[HSEsol] Ba2AgTl4Al3 (P-4m2): mean atomic volume = 26.5 Å^3/atom
[r²SCAN] BaIrGeO6 (P312), biaxially strained by -1% in the (0001) plane: magnetic moment = 0.33 Bohr magnetons per atom
[PBEsol+DMFT] Ti2NbCo3 (Amm2), at p = 10 GPa: largest screened d-shell local moment in the paramagnetic phase = 0.399 Bohr magnetons, maximum instantaneous local moment of a d shell = 1.744 Bohr magnetons, quasiparticle mass enhancement factor m*/mb = 1.534
[r²SCAN] VIr4Fe3 (I4/mmm) (remark: not the ground state; doubtful): calculated energy gap = 0.00 eV
[r2SCAN+rVV10] CuO (cupric oxide) (P4/nmm): ρ = 5.806 g cm⁻³, avg. NN distance rNN = 1.929 Å, cell length a = 3.818 Å, lattice constant c = 3.122 Å, shortest interatomic distance involving Cu = 1.929 Å [experiment: CuO (C2/c): density = 6.4 g/cm³ (293 to 298 K)]
[HSE06+D3(BJ)] NbSn2SSe5 (P3m1) (remark: doubtful: it includes the strain energy of another functional's geometry): E_f = -0.56 eV atom⁻¹
[r²SCAN] Pt3O8 (R-3): mean atomic volume = 10.7 Å^3/atom
[r²SCAN] Nb3W2Mo3 (Immm), +2% biaxial strain in the (001) plane, other dimensions held (remark: doubtful): strain energy Es = 21.93 meV per atom
[GGA-PBEsol] Sr2ZnSb2 (Cmc21): E_f = -0.82 eV atom⁻¹
[GGA-PBEsol] Ag3Ru4 (R-3m), -2% biaxial strain in the (0001) plane: mean atomic volume = 14.4 Å^3/atom
[r2SCAN+D3(BJ)] 6R-tantalum diselenide (R3m), -1% uniaxial deformation along [11-20]: avg. transverse strain εT = 0.202 %
[GGA-PBEsol] MgPb2ZnTe4 (Pmm2): mean atomic volume = 37.7 Å^3/atom